{"compound": "adsorbed H atom on H-precovered Ru(0001), precoverage 10.1 × 10¹⁴ cm⁻²", "system": "1.59 nm² cell", "method": "RPBE//rev-vdW-DF2", "remark": "the same calculation in rev-vdW-DF2 missed its lab check on clean surfaces; the search may have missed a lower arrangement of the layer", "formation energy relative to H2(g) [eV]": -0.39}